Relaxed structures from a DFT study of interstitial H near the interface of SiO2 on 4H-SiC(11-20)

They can include metastable forms and reference structures, such as a clean host or a free molecule. Learned potentials proposed many of the starting structures, and made any amorphous part.

A periodic cell (C160H9O114Si212, charge +1), relaxed in HSE06:
495
Lattice="10.6618 10.0772 0 -10.6618 10.0772 0 0.455 0.5969 26.1351" pbc="T T T"
C -2.559 12.189 0.544
C 8.103 12.19 0.541
C -4.247 9.518 0.622
C 6.415 9.518 0.621
Si -7.862 10.227 0.633
Si 2.799 10.227 0.633
C -7.835 12.15 0.597
C 2.826 12.151 0.594
Si 4.572 5.186 0.739
C -6.112 7.074 0.669
C 4.55 7.074 0.673
Si -4.32 7.619 0.675
Si 6.342 7.618 0.677
Si -2.545 10.285 0.731
Si 8.116 10.286 0.729
Si 4.57 15.264 0.736
Si 1.024 2.633 0.776
C 0.934 4.529 0.79
C -4.328 4.594 0.835
Si -0.74 5.35 0.801
C -0.612 7.219 0.754
C -9.583 9.511 0.76
C 1.078 9.511 0.761
Si 1.024 12.71 0.778
Si -4.332 12.801 0.786
Si 6.329 12.801 0.782
C 0.933 14.605 0.793
C -4.327 14.67 0.84
Si -0.74 15.427 0.804
C -0.612 17.296 0.754
Si 1.174 7.668 0.903
Si 1.175 17.745 0.902
Si -1.642 2.726 2.145
Si -1.642 12.803 2.149
Si 0.126 0.168 2.23
C -3.391 7.105 2.232
C 7.271 7.105 2.234
Si -1.616 7.769 2.244
C -6.988 9.613 2.204
C 3.672 9.613 2.205
C -1.648 9.655 2.242
C 9.014 9.655 2.24
Si -5.214 10.222 2.168
Si 0.125 10.245 2.233
Si 5.447 10.222 2.167
Si -6.965 12.741 2.194
Si 3.696 12.741 2.192
Si -1.615 17.846 2.244
C 0.118 2.052 2.267
C 3.684 4.547 2.255
C -1.636 4.617 2.28
Si -3.413 5.222 2.32
Si 1.911 5.158 2.296
Si -6.943 7.709 2.257
Si 3.719 7.71 2.26
C -5.202 12.11 2.27
C 0.118 12.129 2.27
C 5.459 12.11 2.266
C 3.683 14.624 2.252
C -1.636 14.694 2.284
Si 1.911 15.235 2.299
Si -3.412 15.299 2.324
C 1.984 7.028 2.385
C 1.984 17.105 2.383
C -4.306 9.613 3.732
C 6.355 9.613 3.73
C -7.87 12.133 3.747
C 2.791 12.132 3.745
C -2.53 12.162 3.73
C 8.131 12.162 3.724
Si 1.011 2.676 3.795
C -4.315 4.568 3.821
C 1.015 4.558 3.822
Si -0.751 5.21 3.811
Si 4.578 5.196 3.791
C -6.049 7.096 3.781
C -0.746 7.112 3.791
C 4.612 7.096 3.784
Si -4.283 7.729 3.77
Si 1.035 7.717 3.831
Si 6.379 7.729 3.772
C -9.635 9.605 3.768
C 1.026 9.606 3.772
Si -7.863 10.241 3.752
Si 2.798 10.241 3.753
Si -2.536 10.269 3.766
Si 8.125 10.269 3.763
Si -4.312 12.756 3.79
Si 1.01 12.753 3.799
Si 6.348 12.755 3.786
C -4.314 14.646 3.826
C 1.015 14.634 3.827
Si -0.752 15.287 3.815
Si 4.576 15.273 3.787
C -0.746 17.188 3.791
Si 1.035 17.793 3.829
Si 0.131 0.164 5.306
C 0.125 2.054 5.324
Si -1.648 2.689 5.289
C -1.646 4.576 5.332
C 3.687 4.57 5.326
Si -3.421 5.205 5.337
Si 1.913 5.2 5.335
C -3.408 7.101 5.315
C 7.253 7.101 5.316
Si -6.963 7.72 5.309
Si -1.638 7.731 5.319
Si 3.699 7.721 5.312
C -6.974 9.61 5.296
C -1.65 9.622 5.306
C 3.687 9.609 5.297
C 9.012 9.621 5.302
Si -5.199 10.241 5.287
Si 0.131 10.242 5.312
Si 5.461 10.241 5.285
C -5.2 12.133 5.322
C 0.125 12.131 5.331
C 5.459 12.133 5.317
Si -6.978 12.757 5.295
Si -1.647 12.767 5.296
Si 3.681 12.757 5.292
C 3.685 14.647 5.321
C -1.646 14.653 5.338
Si -3.42 15.282 5.342
Si 1.912 15.276 5.342
Si -1.638 17.807 5.319
C 1.923 7.096 5.356
C 1.923 17.171 5.352
C -6.076 7.098 6.843
C 4.585 7.097 6.848
Si -4.303 7.725 6.842
Si 6.358 7.724 6.844
C -9.642 9.611 6.846
C -4.311 9.614 6.834
C 6.349 9.612 6.832
Si -7.865 10.242 6.834
Si -2.536 10.248 6.842
Si 2.796 10.242 6.836
Si 8.124 10.246 6.835
C -7.869 12.136 6.837
C -2.538 12.14 6.842
C 2.791 12.135 6.834
C 8.121 12.139 6.832
Si 6.344 12.761 6.85
Si 1.016 2.682 6.853
C -4.313 4.573 6.865
C 1.02 4.571 6.862
Si -0.753 5.207 6.854
Si 4.579 5.203 6.858
C -0.747 7.103 6.856
Si 1.028 7.725 6.872
C 1.019 9.613 6.856
Si -4.314 12.761 6.857
Si 1.014 12.759 6.863
C -4.31 14.65 6.874
C 1.019 14.647 6.874
Si -0.754 15.283 6.863
Si 4.576 15.28 6.852
C -0.747 17.179 6.855
Si 1.029 17.799 6.867
C 0.121 2.058 8.39
Si -1.655 2.685 8.371
C -1.647 4.574 8.381
C 3.688 4.572 8.399
Si -3.422 5.207 8.387
Si 1.913 5.203 8.383
C -3.411 7.102 8.38
C 1.92 7.099 8.407
C 7.249 7.1 8.383
Si -6.967 7.723 8.372
Si -1.638 7.728 8.384
Si 3.694 7.723 8.376
C -6.978 9.612 8.376
C -1.648 9.616 8.384
C 3.682 9.61 8.378
C 9.011 9.613 8.374
Si -5.202 10.244 8.374
Si 0.127 10.246 8.392
Si 5.456 10.243 8.37
C -5.205 12.138 8.398
C 0.123 12.139 8.41
C 5.452 12.137 8.388
Si -6.982 12.759 8.375
Si -1.651 12.764 8.385
Si 3.676 12.761 8.369
C 3.684 14.649 8.388
C -1.644 14.652 8.396
Si -3.418 15.283 8.399
Si 1.912 15.279 8.4
C 1.921 17.174 8.397
Si -1.638 17.802 8.383
Si 0.126 20.319 8.378
Si 1.006 2.678 9.924
C -4.316 4.575 9.921
C 1.02 4.569 9.907
Si -0.756 5.206 9.9
Si 4.584 5.204 9.932
C -6.069 7.099 9.897
C -0.738 7.101 9.92
C 4.59 7.096 9.906
Si -4.296 7.729 9.909
Si 1.03 7.728 9.935
Si 6.365 7.726 9.911
C -9.648 9.611 9.917
C -4.315 9.619 9.917
C 1.014 9.618 9.938
C 6.341 9.615 9.913
Si -7.872 10.239 9.911
Si -2.539 10.247 9.917
Si 2.79 10.244 9.912
Si 8.117 10.242 9.903
C -7.879 12.136 9.909
C -2.545 12.141 9.928
C 2.784 12.135 9.902
C 8.107 12.136 9.907
Si -4.321 12.763 9.937
Si 1.01 12.764 9.95
Si 6.335 12.764 9.924
C -4.306 14.652 9.942
C 1.026 14.651 9.945
Si -0.748 15.283 9.92
Si 4.577 15.282 9.916
C -0.739 17.177 9.917
Si 1.034 17.799 9.922
Si -1.676 2.68 11.436
C -1.665 4.571 11.418
Si -3.426 5.21 11.442
Si 1.924 5.202 11.414
C -3.379 7.106 11.439
C 7.279 7.103 11.441
Si -6.956 7.715 11.423
Si -1.61 7.737 11.45
Si 3.706 7.721 11.426
C 9 9.613 11.439
Si -5.219 10.253 11.449
Si 5.443 10.257 11.444
Si -6.997 12.758 11.439
Si 3.666 12.763 11.426
Si -1.611 17.806 11.449
Si 0.111 20.31 11.445
C 0.087 2.041 11.462
C 3.689 4.567 11.486
C 1.933 7.093 11.48
C -6.984 9.608 11.452
C -1.652 9.622 11.457
C 3.677 9.607 11.454
Si 0.124 10.253 11.479
C -5.223 12.147 11.484
C 5.441 12.148 11.473
C 0.109 12.153 11.518
Si -1.663 12.767 11.463
C 3.697 14.644 11.457
C -1.632 14.655 11.457
Si -3.408 15.285 11.467
Si 1.931 15.289 11.472
C 1.932 17.183 11.455
C 0.938 4.508 12.834
Si -0.784 5.222 12.918
C -6.007 7.042 12.893
C 4.652 7.063 12.907
Si -4.275 7.744 12.947
Si 6.398 7.752 12.947
C -7.934 12.126 12.93
C 2.733 12.123 12.908
Si 0.974 2.642 12.995
C -4.279 4.58 13.011
Si 4.596 5.193 13.02
C -0.701 7.101 13.001
Si 1.076 7.727 13.026
C -4.355 9.634 12.983
C 1.012 9.606 13.026
C 6.31 9.64 12.978
Si -7.896 10.231 12.984
Si -2.577 10.231 12.986
Si 8.089 10.228 12.968
Si 2.772 10.252 12.981
C -2.586 12.129 13
C 8.08 12.127 12.978
Si -4.341 12.769 13.035
Si 6.329 12.776 13.021
C -4.295 14.657 13.035
C 1.084 14.706 13.044
Si 4.598 15.243 12.998
Si -0.707 15.312 12.962
C -0.704 17.194 12.993
Si 1.078 17.823 13.002
C 0.997 19.702 12.993
Si 1.016 12.812 13.057
H 1.428 4.799 13.757
Si -1.691 2.726 14.425
Si -6.8 7.688 14.389
Si 3.916 7.768 14.397
Si 3.574 12.689 14.427
Si -1.684 12.819 14.438
C -1.613 4.612 14.468
Si -3.378 5.312 14.492
C -3.393 7.171 14.499
C 7.265 7.172 14.499
Si -1.636 7.707 14.516
C -6.951 9.53 14.479
C -1.663 9.56 14.466
C 3.738 9.589 14.486
C 8.987 9.56 14.451
Si 0.037 10.239 14.508
Si 10.693 10.212 14.496
Si -7.121 12.682 14.469
C -1.618 14.698 14.47
Si -3.359 15.391 14.497
C 2.079 17.294 14.525
Si -1.632 17.782 14.514
C 0.047 2.033 14.565
C 2.134 7.287 14.618
Si -5.223 10.224 14.564
Si 5.475 10.26 14.565
C -5.326 12.132 14.566
C 0.062 12.132 14.584
C 5.367 12.146 14.555
C 3.729 14.589 14.58
Si 1.996 15.414 14.589
C 3.769 4.535 14.677
Si 2.314 5.575 15.145
H -2.16 9.931 15.37
H 8.497 9.938 15.355
H 2.886 12.184 15.629
O -5.897 7.282 15.724
O 4.776 7.316 15.743
H -7.804 12.193 15.679
O -0.925 6.929 15.831
O -7.606 9.492 15.785
O -4.461 9.484 15.817
O 6.223 9.499 15.818
O 3.098 9.588 15.802
O 5.489 12.792 15.849
O 0.967 15.147 15.817
O -0.957 17.009 15.838
O 0.562 19.55 15.848
O 0.339 2.48 15.935
O -4.227 5.027 15.853
O 1.01 5.085 15.902
Si -0.644 5.325 15.902
O 0.574 9.534 15.885
O -5.135 12.746 15.87
O -4.175 15.09 15.885
Si -0.637 15.402 15.905
Si -4.365 7.839 15.969
Si 6.326 7.858 15.975
Si 1.83 8.541 16.01
O -2.197 12.429 15.961
O 8.46 12.421 15.952
O 0.34 12.526 15.97
Si -5.579 14.322 16.039
Si 4.991 14.375 15.983
Si 1.786 18.494 15.955
Si -0.967 2.813 16.92
Si -0.964 12.899 16.935
O -1.045 4.434 17.195
O -1.051 14.516 17.206
O 1.663 17.707 17.345
O 4.388 4.592 17.439
O -3.719 7.519 17.423
O 6.958 7.523 17.428
O 1.724 7.688 17.366
O 4.361 14.692 17.418
O -0.945 2.088 18.322
O -0.96 12.164 18.335
Si -3.506 8.137 18.922
Si 7.178 8.133 18.93
Si 1.728 17.881 18.948
Si 1.735 7.842 18.984
O -2.062 8.883 18.986
O 8.613 8.889 18.988
Si -6.102 14.358 19.018
Si 4.545 14.372 18.984
O -7.36 8.055 19.218
O -4.815 9.064 19.152
O 5.864 9.05 19.165
O 3.304 8.077 19.277
O -6.638 12.889 19.305
O 3.958 12.923 19.289
O 0.613 8.944 19.351
O -4.545 14.429 19.391
O 6.108 14.393 19.354
O 0.627 19 19.351
O -6.953 10.443 19.637
O 3.763 10.469 19.629
O 1.394 6.501 19.827
O 1.4 16.558 19.828
Si -1.325 2.137 19.893
O 3.715 5.332 19.867
Si -6.262 9.032 19.867
Si 4.427 9.054 19.893
Si -1.334 12.217 19.903
O 3.753 15.434 19.876
Si -0.842 9.231 20.014
Si -0.82 19.305 20.01
O -3.475 7.086 20.137
O 7.216 7.076 20.139
O -2.883 12.568 20.128
O 7.787 12.559 20.113
O 1.731 2.03 20.263
Si -7.348 11.831 20.27
Si 3.308 11.842 20.262
O 1.713 12.049 20.277
O 9.704 10.765 20.444
O -0.989 10.762 20.458
Si 6.883 13.78 20.637
O -0.478 3.231 20.716
O -0.476 13.299 20.728
Si -3.773 13.788 20.667
Si 2.458 5.732 20.793
Si 2.471 15.793 20.784
Si 0.997 3.01 21.315
O -2.926 4.88 21.317
Si 1.002 13.064 21.315
O 1.738 4.439 21.41
O -0.928 8.435 21.404
O -6.074 8.655 21.423
O 4.612 8.683 21.449
O 1.772 14.477 21.381
O -2.915 14.957 21.351
O -0.925 18.52 21.406
Si -3.489 6.363 21.584
Si -3.476 16.444 21.592
O 5.838 13.307 21.747
O -6.925 11.872 21.821
O 3.734 11.885 21.814
O -4.832 13.314 21.763
O 3.03 6.641 22.005
O 3.019 16.695 22.016
O -5.003 6.375 22.165
O 5.664 6.383 22.153
Si -6.256 7.374 22.392
Si 4.419 7.387 22.397
O -2.547 7.016 22.719
Si -5.644 12.291 22.69
Si 5.018 12.299 22.681
O -2.544 17.104 22.729
O 1.014 2.333 22.791
Si -1.67 8.364 22.831
O 1.013 12.402 22.799
Si -1.666 18.451 22.832
O -4.748 11.01 23.016
O 5.909 11.015 23.017
O -2.665 9.584 23.154
O 7.996 9.592 23.153
O -6.266 7.887 23.918
O 4.404 7.88 23.928
O -0.53 8.28 23.982
Si -3.458 10.743 23.952
Si 7.2 10.747 23.95
O -2.573 12.102 23.963
O 8.088 12.105 23.962
O 4.547 13.005 24.042
O -0.526 18.363 23.982
O -0.617 3.775 24.076
O -6.117 12.993 24.051
O -0.618 13.851 24.078
Si 0.863 3.142 24.18
Si 0.861 13.217 24.183
O 2.231 4.022 24.364
O 2.227 14.099 24.365
O -3.065 4.557 24.463
O -3.066 14.632 24.468
Si -2.011 3.305 24.776
Si -2.011 13.38 24.779
Si 3.644 3.666 25.142
Si 3.643 13.745 25.137
Si -6.704 8.344 25.392
Si 3.96 8.343 25.398
Si -0.36 8.975 25.423
O -4.176 10.471 25.407
O 6.485 10.471 25.406
Si -0.359 19.054 25.424
Si -2.893 5.787 25.532
O -3.214 7.406 25.485
O 7.447 7.404 25.488
O -6.791 9.98 25.499
O 3.872 9.979 25.5
O -1.514 10.105 25.548
O 9.149 10.107 25.548
Si -2.892 15.863 25.535
O 0.77 2.449 25.644
O 4.321 5.09 25.557
O 0.965 9.949 25.555
O 0.767 12.526 25.648
O 4.318 15.169 25.555
O 0.966 20.027 25.555
O -1.285 5.642 25.705
O 2.473 7.739 25.723
O -1.285 15.718 25.708
O 2.472 17.817 25.721
H -4.648 12.962 25.755
H 6.014 12.964 25.75
H 1.913 5.525 26.054
H 1.913 15.602 26.058

A periodic cell (C160H9O114Si212, net moment 1 μB), relaxed in HSE06:
495
Lattice="10.6618 10.0772 0 -10.6618 10.0772 0 0.455 0.5969 26.1351" pbc="T T T"
C -2.559 12.188 0.545
C 8.103 12.192 0.541
C -4.247 9.517 0.629
C 6.415 9.518 0.619
Si -7.861 10.227 0.636
Si 2.799 10.226 0.632
C -7.837 12.151 0.6
C 2.825 12.15 0.593
Si 4.573 5.186 0.741
C -6.113 7.074 0.669
C 4.551 7.074 0.672
Si -4.32 7.619 0.678
Si 6.342 7.619 0.677
Si -2.546 10.284 0.735
Si 8.116 10.287 0.731
Si 4.57 15.264 0.736
Si 1.023 2.632 0.775
C 0.934 4.528 0.789
C -4.328 4.595 0.835
Si -0.74 5.35 0.803
C -0.611 7.218 0.756
C -9.582 9.512 0.763
C 1.077 9.511 0.76
Si 1.022 12.709 0.778
Si -4.332 12.801 0.788
Si 6.329 12.802 0.781
C 0.933 14.605 0.792
C -4.326 14.67 0.841
Si -0.74 15.428 0.804
C -0.611 17.297 0.754
Si 1.175 7.667 0.904
Si 1.175 17.745 0.904
Si -1.643 2.726 2.147
Si 0.126 0.168 2.232
C -3.391 7.104 2.233
C 7.271 7.105 2.233
Si -1.615 7.768 2.246
C -6.988 9.613 2.205
C 3.672 9.613 2.203
C -1.647 9.654 2.244
C 9.014 9.655 2.24
Si -5.214 10.222 2.173
Si 0.126 10.244 2.234
Si 5.447 10.222 2.167
Si -6.966 12.741 2.197
Si 3.695 12.74 2.192
Si -1.642 12.802 2.15
Si -1.615 17.846 2.245
C 0.117 2.052 2.265
C 3.684 4.548 2.255
C -1.636 4.617 2.28
Si -3.413 5.221 2.321
Si 1.911 5.158 2.296
Si -6.943 7.709 2.258
Si 3.719 7.709 2.26
C -5.202 12.11 2.271
C 0.118 12.128 2.269
C 5.459 12.11 2.264
C 3.682 14.624 2.251
C -1.636 14.694 2.283
Si 1.91 15.234 2.299
Si -3.412 15.299 2.326
C 1.984 7.028 2.384
C 1.984 17.104 2.383
C -4.306 9.612 3.733
C 6.354 9.613 3.729
C -7.871 12.133 3.747
C 2.79 12.132 3.743
C -2.531 12.161 3.729
C 8.13 12.161 3.723
Si 1.011 2.676 3.796
C -4.316 4.568 3.819
C 1.016 4.558 3.821
Si -0.751 5.21 3.812
Si 4.577 5.196 3.793
C -6.049 7.095 3.78
C -0.745 7.111 3.791
C 4.612 7.096 3.783
Si -4.283 7.728 3.772
Si 1.036 7.716 3.833
Si 6.379 7.729 3.773
C -9.635 9.605 3.768
C 1.027 9.605 3.771
Si -7.863 10.241 3.754
Si 2.799 10.24 3.754
Si -2.536 10.269 3.769
Si 8.124 10.269 3.764
Si -4.313 12.755 3.792
Si 1.01 12.752 3.8
Si 6.348 12.755 3.786
C -4.314 14.646 3.825
C 1.014 14.633 3.825
Si -0.752 15.287 3.816
Si 4.576 15.273 3.788
C -0.746 17.188 3.79
Si 1.035 17.793 3.83
Si 0.131 0.164 5.308
C 0.124 2.054 5.322
Si -1.648 2.689 5.29
C -1.646 4.576 5.33
C 3.687 4.57 5.325
Si -3.421 5.204 5.337
Si 1.913 5.2 5.337
C -3.407 7.101 5.313
C 7.253 7.101 5.315
Si -6.963 7.72 5.311
Si -1.638 7.73 5.322
Si 3.699 7.72 5.315
C -6.974 9.609 5.295
C -1.649 9.621 5.306
C 3.687 9.609 5.295
C 9.011 9.621 5.3
Si -5.199 10.241 5.289
Si 0.131 10.241 5.314
Si 5.461 10.24 5.285
C -5.201 12.133 5.321
C 0.124 12.131 5.329
C 5.458 12.132 5.315
Si -6.979 12.757 5.297
Si -1.648 12.766 5.297
Si 3.681 12.756 5.293
C 3.684 14.646 5.319
C -1.646 14.653 5.336
Si -3.421 15.282 5.344
Si 1.911 15.275 5.342
Si -1.639 17.807 5.32
C 1.923 7.095 5.355
C 1.923 17.171 5.351
C -6.076 7.097 6.841
C 4.584 7.097 6.848
Si -4.303 7.725 6.844
Si 6.357 7.724 6.846
C -9.642 9.611 6.845
C -4.311 9.613 6.832
C 6.348 9.612 6.829
Si -7.866 10.242 6.836
Si -2.536 10.247 6.844
Si 2.795 10.24 6.838
Si 8.123 10.246 6.836
C -7.87 12.136 6.836
C -2.539 12.14 6.84
C 2.79 12.134 6.831
C 8.12 12.139 6.83
Si 1.015 2.682 6.856
C -4.314 4.572 6.862
C 1.021 4.571 6.859
Si -0.753 5.206 6.855
Si 4.578 5.202 6.862
C -0.746 7.102 6.855
Si 1.029 7.724 6.876
C 1.019 9.612 6.854
Si -4.315 12.76 6.858
Si 1.014 12.758 6.864
Si 6.344 12.76 6.85
C -4.311 14.649 6.872
C 1.018 14.646 6.871
Si -0.755 15.283 6.863
Si 4.575 15.28 6.852
C -0.748 17.178 6.853
Si 1.028 17.8 6.868
C 0.12 2.058 8.39
Si -1.655 2.685 8.373
C -1.648 4.573 8.377
C 3.688 4.572 8.398
Si -3.421 5.206 8.387
Si 1.912 5.202 8.387
C -3.41 7.101 8.377
C 1.919 7.099 8.408
C 7.248 7.1 8.381
Si -6.967 7.723 8.372
Si -1.636 7.726 8.387
Si 3.693 7.72 8.381
C -6.978 9.612 8.374
C -1.648 9.615 8.381
C 3.682 9.609 8.376
C 9.011 9.613 8.372
Si -5.203 10.244 8.375
Si 0.128 10.244 8.394
Si 5.455 10.242 8.371
C -5.206 12.138 8.394
C 0.123 12.137 8.406
C 5.451 12.136 8.384
Si -6.984 12.76 8.379
Si -1.652 12.763 8.386
Si 3.675 12.759 8.369
C 3.683 14.648 8.383
C -1.645 14.651 8.392
Si -3.42 15.282 8.401
Si 1.911 15.279 8.399
C 1.92 17.174 8.394
Si -1.639 17.802 8.384
Si 0.125 20.32 8.38
Si 1.006 2.681 9.931
C -4.318 4.574 9.916
C 1.02 4.569 9.902
Si -0.754 5.204 9.902
Si 4.58 5.202 9.941
C -6.07 7.099 9.893
C -0.738 7.1 9.918
C 4.588 7.095 9.907
Si -4.295 7.728 9.908
Si 1.033 7.723 9.947
Si 6.362 7.724 9.913
C -9.649 9.612 9.915
C -4.316 9.617 9.913
C 1.014 9.615 9.936
C 6.341 9.614 9.91
Si -7.874 10.242 9.912
Si -2.538 10.245 9.918
Si 2.789 10.24 9.915
Si 8.116 10.242 9.904
C -7.879 12.136 9.907
C -2.546 12.14 9.924
C 2.783 12.132 9.897
C 8.107 12.135 9.904
Si -4.322 12.763 9.937
Si 1.009 12.762 9.948
Si 6.335 12.763 9.923
C -4.307 14.651 9.939
C 1.025 14.65 9.938
Si -0.749 15.282 9.918
Si 4.576 15.282 9.914
C -0.74 17.176 9.913
Si 1.032 17.801 9.921
Si -1.672 2.682 11.436
C -1.667 4.57 11.412
Si -3.425 5.208 11.439
Si 1.915 5.197 11.427
C -3.379 7.104 11.433
C 7.277 7.102 11.439
Si -6.958 7.717 11.419
Si 3.702 7.712 11.437
C -6.986 9.609 11.449
C 9.001 9.612 11.435
Si -5.221 10.255 11.446
Si 5.44 10.254 11.445
Si -7 12.763 11.444
Si 3.664 12.761 11.423
C 3.693 14.642 11.448
C 1.932 17.182 11.448
Si -1.615 17.807 11.447
Si 0.112 20.317 11.447
C 0.091 2.046 11.47
C 3.688 4.568 11.485
C 1.931 7.09 11.485
Si -1.605 7.732 11.456
C -1.652 9.619 11.453
C 3.676 9.604 11.453
Si 0.127 10.247 11.482
C -5.224 12.146 11.476
C 5.439 12.146 11.468
C 0.109 12.151 11.511
Si -1.662 12.766 11.46
C -1.631 14.654 11.45
Si -3.411 15.283 11.469
Si 1.93 15.289 11.466
C 0.95 4.524 12.851
Si -0.77 5.216 12.917
C -6.011 7.041 12.886
C 4.645 7.059 12.917
Si -4.277 7.743 12.941
Si 6.386 7.747 12.949
C -7.932 12.127 12.931
C 2.732 12.122 12.902
Si 0.983 2.674 13.011
C -4.29 4.579 12.999
C -0.704 7.098 13
C -4.356 9.63 12.973
C 1.011 9.601 13.023
C 6.31 9.638 12.973
Si -7.897 10.241 12.985
Si -2.578 10.229 12.982
Si 2.771 10.245 12.984
Si 8.086 10.227 12.964
C -2.585 12.128 12.992
C 8.077 12.123 12.97
Si -4.342 12.77 13.029
Si 6.328 12.776 13.016
C -4.292 14.658 13.027
C 1.084 14.705 13.036
Si 4.594 15.242 12.989
Si -0.705 15.311 12.955
C -0.702 17.193 12.985
Si 1.077 17.825 12.996
C 0.998 19.701 12.988
Si 4.577 5.179 13.051
Si 1.091 7.704 13.066
Si 1.017 12.81 13.051
H 1.45 4.894 13.733
Si -1.696 2.729 14.418
C -1.645 4.608 14.446
Si -6.802 7.688 14.382
Si 3.89 7.761 14.408
C 8.989 9.558 14.443
Si 3.573 12.687 14.42
Si -1.684 12.82 14.431
Si -3.386 5.311 14.477
C -3.402 7.171 14.49
C 7.271 7.172 14.492
Si -1.64 7.702 14.512
C -6.952 9.527 14.472
C -1.666 9.559 14.46
C 3.743 9.596 14.489
Si 0.035 10.242 14.498
Si 10.693 10.217 14.488
C 5.366 12.148 14.55
Si -7.108 12.714 14.464
C -1.613 14.698 14.461
Si -3.356 15.389 14.489
C 2.077 17.292 14.517
Si -1.631 17.782 14.506
C 0.044 2.033 14.566
Si -5.224 10.224 14.553
Si 5.476 10.26 14.562
C -5.314 12.119 14.552
C 0.06 12.136 14.573
C 3.725 14.589 14.572
Si 1.995 15.413 14.581
C 3.798 4.525 14.68
C 2.123 7.291 14.651
H 8.499 9.937 15.346
H -2.161 9.932 15.364
Si 2.435 5.646 15.536
H 2.883 12.19 15.623
O 0.938 5.039 15.745
O -5.903 7.279 15.72
O 4.794 7.336 15.741
H -7.78 12.183 15.667
O -4.236 5.033 15.843
O -0.959 6.926 15.832
O -7.605 9.487 15.781
O -4.466 9.481 15.81
O 6.242 9.51 15.812
O 3.104 9.626 15.804
O -5.08 12.72 15.85
O 5.484 12.795 15.845
O 0.97 15.146 15.811
O -0.952 17.008 15.83
O 0.561 19.547 15.839
Si -0.654 5.318 15.863
O 0.576 9.575 15.883
O 8.447 12.418 15.942
O -4.14 15.078 15.888
Si -0.635 15.4 15.895
Si 1.785 18.493 15.944
O 0.327 2.437 15.952
Si -4.371 7.838 15.961
Si 6.336 7.867 15.966
Si 1.832 8.571 15.996
O -2.191 12.427 15.955
O 0.344 12.529 15.96
Si -5.546 14.295 16.012
Si 4.987 14.377 15.973
Si -0.981 2.815 16.909
Si -0.96 12.898 16.925
O -1.062 4.434 17.171
O -1.045 14.515 17.2
O 1.664 17.705 17.336
O 4.472 4.515 17.448
O -3.737 7.529 17.427
O 6.98 7.534 17.42
O 1.689 7.778 17.388
O 4.36 14.693 17.413
O -0.975 2.096 18.318
O -0.959 12.167 18.331
Si -3.514 8.148 18.92
Si 7.197 8.131 18.922
Si 1.74 17.871 18.937
Si 1.729 7.877 18.994
O -2.065 8.884 18.994
O 8.627 8.899 18.99
Si -6.074 14.338 19.024
Si 4.548 14.368 18.975
O -7.345 8.035 19.204
O 5.877 9.037 19.171
O -4.817 9.088 19.163
O 3.304 8.08 19.303
O -6.53 12.845 19.344
O 3.935 12.933 19.286
O 6.113 14.364 19.344
O 0.62 8.982 19.401
O 0.645 18.991 19.355
O -4.538 14.494 19.46
O 3.79 10.476 19.62
O -7.008 10.419 19.666
O 3.666 5.282 19.834
O 1.382 6.529 19.827
O 1.414 16.546 19.817
Si -1.324 2.138 19.89
Si -6.269 9.028 19.867
Si 4.439 9.054 19.893
Si -1.34 12.228 19.896
O 3.778 15.437 19.881
Si -0.851 9.246 20.026
Si -0.802 19.309 20.006
O -3.494 7.095 20.138
O 7.253 7.075 20.136
O 7.788 12.539 20.148
O -2.884 12.594 20.125
O 1.764 2.1 20.248
Si -7.329 11.834 20.282
Si 3.308 11.837 20.257
O 1.711 12.024 20.283
O 9.738 10.771 20.439
O -1.02 10.775 20.47
Si 6.883 13.772 20.638
O -0.479 3.238 20.707
O -0.468 13.304 20.72
Si -3.763 13.807 20.7
Si 2.446 5.744 20.775
Si 2.484 15.785 20.776
Si 0.997 3.043 21.309
O -2.93 4.883 21.306
Si 1.006 13.055 21.308
O 1.702 4.485 21.436
O -0.941 8.444 21.413
O -6.077 8.644 21.422
O 1.789 14.462 21.366
O -2.891 14.961 21.392
O -0.913 18.53 21.407
O 4.627 8.701 21.456
Si -3.495 6.363 21.579
Si -3.457 16.453 21.592
O -6.921 11.866 21.839
O 3.736 11.883 21.81
O -4.809 13.312 21.8
O 5.833 13.318 21.753
O 3.05 6.647 21.979
O 3.017 16.684 22.017
O 5.678 6.396 22.144
O -5.005 6.368 22.172
Si -6.26 7.366 22.392
Si 4.429 7.394 22.388
O -2.552 7.01 22.719
Si -5.639 12.286 22.704
Si 5.016 12.301 22.68
O -2.537 17.12 22.735
O 1.016 2.346 22.779
Si -1.677 8.358 22.837
O 1.012 12.404 22.797
Si -1.656 18.463 22.83
O -4.751 10.998 23.028
O 5.912 11.021 23.017
O -2.673 9.575 23.17
O 8.007 9.605 23.15
O -6.271 7.884 23.919
O 4.403 7.875 23.925
Si 7.203 10.754 23.949
O -0.536 8.273 23.988
Si -3.46 10.739 23.961
O -2.574 12.099 23.967
O 8.091 12.11 23.963
O 4.541 13.002 24.042
O -0.519 18.371 23.982
O -0.614 3.779 24.078
O -6.115 12.984 24.066
O -0.621 13.85 24.079
Si 0.867 3.146 24.174
Si 0.859 13.218 24.181
O 2.235 4.024 24.364
O 2.224 14.102 24.364
O -3.063 4.559 24.463
O -3.067 14.631 24.471
Si -2.007 3.309 24.778
Si -2.013 13.378 24.781
Si 3.645 3.665 25.148
Si 3.641 13.745 25.137
Si -6.705 8.343 25.392
Si 3.96 8.34 25.395
Si -0.362 8.973 25.426
O -4.178 10.474 25.416
O 6.488 10.473 25.404
Si -0.356 19.057 25.426
Si -2.893 5.789 25.532
O -3.214 7.408 25.487
O 7.447 7.404 25.488
O -6.792 9.98 25.5
O 3.872 9.977 25.498
O 9.151 10.109 25.549
Si -2.892 15.863 25.536
O 0.773 2.45 25.638
O 4.322 5.09 25.559
O 0.963 9.948 25.554
O -1.516 10.104 25.552
O 0.767 12.526 25.646
O 4.317 15.168 25.554
O 0.969 20.029 25.557
O -1.286 5.644 25.706
O 2.472 7.739 25.722
H 6.015 12.965 25.749
O -1.284 15.721 25.707
O 2.47 17.817 25.722
H -4.646 12.964 25.757
H 1.911 5.525 26.053
H 1.912 15.602 26.057
